DFT results

When the neutral Cu_Ir defect (next to 4 Cu and 8 Ir) in CuIr3 in #12 (periodic cell with 36 atoms) is calculated with PBEsol, the density of states within about 0.4 eV of the Fermi level is 0.948 states/eV per atom.
We ran PBEsol on ReUB3 in #194 and found that its density of states within about 0.4 eV of the Fermi level is 0.743 states/eV per atom.
When UPd5Al2 in I4/mmm is calculated with r2SCAN, the density of states within about 0.4 eV of the Fermi level is 0.505 states/eV per atom, the spin polarisation near the Fermi level is 55.42 % and the largest spin moment on one atom is 2.249 μB.
We ran r2SCAN+rVV10 on the Zn_Pd defect in Cu6PdPt in #123 (substitution level 1/4) and found that its density of states within about 0.4 eV of the Fermi level is 0.326 states/eV per atom.
When the Au_Rh defect (site 1 of 2) in Al16Rh7Ti6 in #225 (substitution level 1/7) is calculated with vdW-DF-cx, the density of states within about 0.4 eV of the Fermi level is 0.444 states/eV per atom.
We ran optPBE-vdW on the neutral Pd_Cu defect (site 1 of 4) in Cu8PdSc3 in #156 (periodic cell with 36 atoms) and found that its density of states within about 0.4 eV of the Fermi level is 0.628 states/eV per atom.
When the Mn_Mo defect (next to 4 Mo and 4 Nb) in Mo4WNb2 in #160 (substitution level 1/16) is calculated with BEEF-vdW, the density of states within about 0.4 eV of the Fermi level is 0.557 states/eV per atom.
We ran vdW-DF-cx on the Ga_Au defect in Au2Nb3 in #139 (substitution level 1/10) and found that its density of states within about 0.4 eV of the Fermi level is 0.621 states/eV per atom.
We ran r2SCAN+rVV10 on Pt2Pd9Ag in P4/mmm and found that its density of states within about 0.4 eV of the Fermi level is 1.446 states/eV per atom.
When NbW4S10 in Cm is calculated with r2SCAN-L, the density of states within about 0.4 eV of the Fermi level is 0.242 states/eV per atom.
We ran r2SCAN+D3(BJ)-ATM on the neutral O_i defect in barium cuprate (BaCuO2) in #152 (periodic cell with 36 atoms) and found that its density of states within about 0.4 eV of the Fermi level is 0.409 states/eV per atom.
When ZnCuPtTa in #216 is calculated with LDA, the density of states within about 0.4 eV of the Fermi level is 0.400 states/eV per atom.
When a neutral Nb vacancy (next to 6 Mo, 6 Nb and 2 W) in Nb5W2Mo5 in C2/m (36-atom cell) is calculated with r2SCAN+SOC, the density of states within about 0.4 eV of the Fermi level is 0.661 states/eV per atom.
When the neutral V_Pd defect (14-fold site) in Ga4Pd8Y in #12 (periodic cell with 26 atoms) is calculated with HSE06, the density of states within about 0.4 eV of the Fermi level is 0.332 states/eV per atom.
When a neutral Ge vacancy (5-fold site) in Sr2Pt4AlGe3 in P-4m2 (30-atom cell) is calculated with PBEsol, the density of states within about 0.4 eV of the Fermi level is 0.510 states/eV per atom.
We ran HSE06 on Ta substituting for Nb (site 1 of 3) in Zr3Nb3C2N4 in P4mm (1 in 12) and found that its density of states within about 0.4 eV of the Fermi level is 0.289 states/eV per atom.